Computed values

A two-dimensional (2D) nanosheet of Tl₂ZrBr₆ in R3̄, rhombohedral (3-layer) was studied in mTASK, where its ionization energy equals 7.14 eV.
Within r2SCAN, La₄PdPt₃Si₄ in C2, monoclinic is found to have an avg. distance from Pd to its 3 NNs of 2.484 Å and an avg. distance from Pt to its 3 NNs of 2.442 Å.
Within PBEsol, Cr₂Pd₂C in R3̄m, rhombohedral is found to have an E_f of -0.12 eV per atom.
Within r2SCAN, the (100) facet of BeCdSn₂As₄ in I4̄, tetragonal (t_film = 8.7 Å) is found to have an ionization energy of 4.85 eV.
Within mBEEF, the (112̄0) facet of CuGe in P6₃/mmc, hexagonal (t_film = 11.3 Å) is found to have a theoretical Eg of 0.00 eV.
A vanadium substitutional on W in Nb₄W₂C₅ in C2, monoclinic (doped with 25% vanadium) was studied in HSE06, where its DOS within ~0.4 eV of EF equals 0.316 states/eV per atom.
TiCuAl₄ in I4/mmm, tetragonal was studied in WC, where its DOS within ~0.4 eV of EF equals 0.810 states/eV per atom.
The (110) facet of Au₈Ag₃In₂ in Cmmm, orthorhombic (t_film = 7.0 Å) was studied in PBEsol, where its mean NN distance equals 2.733 Å, its slab thickness d between the centres of the outermost atoms equals 5.384 Å and its shortest nearest-neighbor distance equals 2.692 Å.
Within r2SCAN+rVV10, the (110) facet of La₂RhSn₄ in Amm2, orthorhombic (t_film = 6.5 Å) is found to have a DOS within ~0.2 eV of EF of 0.390 states/eV per atom.
Within rVV10, a sheet of ZrSe2Br2 in P-1 (1 layer) is found to have an E_f of -1.18 eV per atom.
Na₂CrF₄ in P2₁/c, monoclinic was studied in PBEsol, where its net magnetic moment μ equals 0.57 μ_B/atom.
A Cl_O center (next to 2 Zr) in Ba₃Zr₂TaO₉ in P3̄m1, trigonal (sublattice concentration 1/18) was studied in v2-sregTM, where its DOS within ~0.4 eV of EF equals 0.221 states/eV per atom.